Calculated properties

[r2SCAN+D4] F2LaLuS2 (C2/m): hole effective mass (harmonic mean over directions) = 0.589 m_e
[DFT (PBEsol)] BeHPSr (P3m1): hole effective mass (harmonic mean over directions) = 0.536 m_e, G_Hill = 57.41 GPa, modulus of elasticity (Hill average) = 135.1 GPa, c11 = 168.1 GPa, c12 = 35.38 GPa
[DFT (PBEsol)] KNaLiVTe4 (I-4): hole effective mass (harmonic mean over directions) = 0.716 m_e, c11 = 33.06 GPa, c12 = 18.16 GPa, c13 = 11.62 GPa, c33 = 18.04 GPa
[DFT (r2SCAN)] InO6ScSnSr (R3) (remark: doubtful): hole effective mass (harmonic mean over directions) = 2.556 m_e
[DFT-LDA] RbScCdF6 (P312) (remark: doubtful): hole effective mass (harmonic mean over directions) = 7.000 m_e
[r2SCAN+D3(BJ)] LiO2Ta (P63/mmc): hole effective mass (harmonic mean over directions) = 0.659 m_e
[vdW-DF2] Ca2Mg6Sb6Sr (P-31m): hole effective mass (harmonic mean over directions) = 0.244 m_e, energy of mixing ΔE_mix (reference states: CaMg2Sb2 and SrMg2Sb2, both in space group P-3m1) = 3.541 meV atom⁻¹
[DFT (PBEsol)] SrSe3 (P-421m) (remark: doubtful): hole effective mass (harmonic mean over directions) = 0.917 m_e
[DFT (r2SCAN)] KPS (P21/m): hole effective mass (harmonic mean over directions) = 0.515 m_e
[PBEsol+D3(BJ)] InLiP (P-3m1): hole effective mass (harmonic mean over directions) = 0.192 m_e
[optB88-vdW] LaAgCdP2 (P3m1): hole effective mass (harmonic mean over directions) = 0.195 m_e
[DFT (r2SCAN)] AuKSSe (Pmc21): hole effective mass (harmonic mean over directions) = 1.782 m_e, maximum zone-centre phonon frequency ω_max of the modelled cell = 315.0 cm^-1, energy of mixing ΔE_mix (reference states: KAuSe2 and KAuS2, both in space group P4/mbm) = 3.647 meV atom⁻¹
[GAM] CdNaP (P63/mmc): hole effective mass (harmonic mean over directions) = 0.120 m_e, G_Hill = 15.69 GPa, modulus of elasticity (Hill average) = 39.88 GPa, c11 = 92.43 GPa, c12 = 49.47 GPa
[DFT (r2SCAN)] Bi2OSe2 (Cmc21): hole effective mass (harmonic mean over directions) = 0.661 m_e
[SCAN+rVV10] Cd5Mg2Te7 (R3m): hole effective mass (harmonic mean over directions) = 0.271 m_e
[r2SCAN+SOC] As2Ca4Cs3RbSb2 (I4mm) (remark: doubtful): hole effective mass (harmonic mean over directions) = 1.471 m_e
[rVV10] Pb3Cl3IBr2 (R3): hole effective mass (harmonic mean over directions) = 0.890 m_e, G_Hill = 7.27 GPa, modulus of elasticity (Hill average) = 19.23 GPa, maximum zone-centre phonon frequency ω_max of the modelled cell = 158.2 cm^-1, energy of mixing ΔE_mix (reference states: PbClI and PbClBr, both in space group P3m1) = 2.747 meV atom⁻¹, isotropic Poisson ratio (VRH) = 0.322
[DFT (PBEsol)] CdPb4S4Se (R3m): hole effective mass (harmonic mean over directions) = 0.189 m_e
[TASK] S2Te3Zn5 (I-4m2): hole effective mass (harmonic mean over directions) = 0.356 m_e
[PBEsol+D3(BJ)] ZnSiSb2 (I-42d): hole effective mass (harmonic mean over directions) = 0.082 m_e
[DFT-LDA] Be5MgS4Te2 (P3m1): hole effective mass (harmonic mean over directions) = 0.356 m_e
[GFN1-xTB (tight binding)] As3B4P (P-43m): hole effective mass (harmonic mean over directions) = 0.207 m_e, G_Hill = 129.8 GPa, modulus of elasticity (Hill average) = 305.1 GPa, maximum zone-centre phonon frequency ω_max of the modelled cell = 721.9 cm^-1, energy of mixing ΔE_mix (reference states: BP and BAs, both in space group F-43m) = 9.455 meV atom⁻¹, isotropic Poisson ratio (VRH) = 0.175
[optB88-vdW] CaCu2Se4Si (I-42m): hole effective mass (harmonic mean over directions) = 0.730 m_e
[vdW-DF-cx] Ba2Nb2O7 (C2/m): hole effective mass (harmonic mean over directions) = 2.563 m_e